First-principles data

formula	space group	system	method	remark	result	measured
SrAgTeI	P4/nmm, No. 129	-	PET-OMat-S (machine-learned potential)	-	elastic tensor component C11 24.73 GPa; elastic tensor component C12 14.82 GPa; elastic tensor component C13 17.14 GPa; elastic tensor component C33 39.17 GPa; elastic tensor component C44 -10.72 GPa	-
UVC2	Pnma	+2.25% uniaxial strain along [001], other dimensions held	r²SCAN	-	average distance from each atom to its closest neighbor 2.163 angstrom; shortest center-to-vertex distance in the C coordination polyhedron 2.068 angstrom; d_max from C to its first coordination shell 2.462 angstrom	-
TaHf₇N₄	P3m1, No. 156	+1.6% isotropic strain within the (0001) plane	mBEEF	-	DOS within ~0.4 eV of EF 0.541 states/eV per atom	-
BaSrTl₄O₄	P2/m, No. 10	-	LDA	-	harmonic average of the effective mass of holes over crystal directions 0.576 m_e	-
InGeTe₂	R3̄m, No. 166	-	r²SCAN	-	calculated bandgap energy 0.0 eV	-
Ni₄Ru₃Al	Pmmm, No. 47	-	MACE-MPA-0 (machine-learned potential)	-	mean atomic volume 12 Å3/atom	-
LaPdAl	Pnma, No. 62	-	HSE06	-	formation energy from the elements -0.9 eV per atom	-
HfTiTe₄	P2/m, No. 10	-	rev-vdW-DF2	-	mean atomic volume 28 Å3/atom	-
YIr₂Zn₃	P6/mmm, No. 191	-	PET-OMAD-S (machine-learned potential)	-	elastic tensor component C44 62.87 GPa; Poisson's ratio (Voigt–Reuss–Hill average) 0.328; longitudinal wave speed cL in a polycrystal 4.421 km/s; polycrystalline transverse sound velocity 2.235 km/s; elastic Debye temperature θD 294.0 K	-
Zr₆RuIn₂	P6̄2m, No. 189	-	r²SCAN	-	elastic tensor component C33 157.8 GPa; elastic tensor component C44 51.11 GPa; Poisson's ratio (Voigt–Reuss–Hill average) 0.315; longitudinal wave speed cL in a polycrystal 4.730 km/s; polycrystalline transverse sound velocity 2.458 km/s; elastic Debye temperature θD 292.5 K	-
Ru4CoIr7	C2	-2.4% uniaxial strain along [010]	OFR2	-	DOS within ~0.4 eV of EF 0.981 states/eV per atom	-
BaSrTiRuO₆	F4̄3m, No. 216	[111] axis strained uniaxially by +1.5%	PBEsol+DMFT	-	highest long-lived on-site d-electron moment in the paramagnetic (PM) phase 1.571 μ_B; largest equal-time local magnetic moment of any d shell 2.001 μ_B	-
CaMgV₂O₇	C2, No. 5	-	r²SCAN	-	GH 28.53 GPa; modulus of elasticity (Hill average) 77.17 GPa; Poisson's ratio (Voigt–Reuss–Hill average) 0.352; longitudinal wave speed cL in a polycrystal 6.267 km/s; polycrystalline transverse sound velocity 2.993 km/s	-
BaMoSe3	P63/mmc	at 3 GPa	GGA-PBEsol	-	DOS within ~0.2 eV of EF 0.445 states/eV per atom; spin polarization around the Fermi energy 56.06 %; maximum local spin moment 1.038 μ_B	-
CsCrAs₂S₇	C2, No. 5	fixed CsCrP₂S₇ cell	PBEsol+DMFT	-	highest long-lived on-site d-electron moment in the paramagnetic (PM) phase 3.077 μ_B; largest equal-time local magnetic moment of any d shell 3.286 μ_B	-
Ag₄Sn	C2/m, No. 12	+3.6% biaxial (100) strain at constant perpendicular cell length	r²SCAN	-	DOS within ~0.2 eV of EF 0.268 states/eV per atom; energy relative to the unstrained structure 25.37 meV/atom; average in-plane stress (tensile positive) 5.563 GPa	-
BaYMn₄P₄	P4/mmm, No. 123	under 1.5 GPa pressure	GGA-PBEsol	-	net magnetization 0.5 μ_B/atom	-
scheelite-type zirconium(IV) silicate	-	+1.5% isotropic strain within the (110) plane	HSE06+BSE	-	EB of the lowest-lying direct exciton 0.796 eV; lowest optically allowed excitonic transition energy 5.257 eV; 589 nm refractive index with excitonic contributions included 2.118	unstrained ZrSiO4 (zircon, I41/amd): refractive index 1.95 (at 589 nm)
CsZn2I5	C2	-	SCAN	-	electron effective mass 0.38 m_e	-
Cs₂TlCl₃	Immm, No. 71	-	GGA-PBEsol	-	calculated bandgap energy 3.8 eV	-
Sn₃CdS₄	Pm3̄m, No. 221	-2.4% isotropic strain within the (001) plane	revTPSS	-	DOS within ~0.2 eV of EF 0.149 states/eV per atom	-
NiGe2	Cmce	+1% biaxial strain in the (010) plane	GGA-PBEsol	doubtful	energy relative to the unstrained structure 2.148 meV/atom	-
Ga₂AlP₃	Cm, No. 8	-1% isotropic strain within the (010) plane	mBJ	doubtful	electron effective mass 0.36 m_e	-
cesium sodium scandium chloride double perovskite	Fm3̄m, No. 225	+2% biaxial (001) strain at constant perpendicular cell length	rSCAN	-	energy relative to the unstrained structure 2.099 meV/atom; average in-plane stress (tensile positive) 1.026 GPa	-
ScCl₃ (scandium trichloride)	Pmmn, No. 59	-	r²SCAN+D3(BJ)	-	median optical excitation energy 7.758 eV	-
cubic barium zirconium oxide	-	-	GGA-PBEsol	-	electron effective mass 0.48 m_e	-
MgPb4S2Se3	R3m	-	GGA-PBEsol	-	electron effective mass 0.56 m_e	-
Y2PdAg	Fm-3m	on the lattice of Sc2PdAg	GGA-PBEsol	-	incompressibility 170 GPa	-
C3H9In	P42/n	at 1.5 GPa	vdW-DF-cx	-	electron effective mass 0.84 m_e	-
Au₃InSb₂	Cmcm, No. 63	[100] axis strained uniaxially by +2%	LDA	-	DOS within ~0.4 eV of EF 0.371 states/eV per atom	-
B₂Al₅As₄Bi₃	R3m, No. 160	under 2 GPa pressure	SCAN+rVV10	-	DOS within ~0.4 eV of EF 0.127 states/eV per atom	-
AlVO₃	C2/m, No. 12	up-up-down spin configuration	LDA	-	net magnetization 0.1 μ_B/atom	-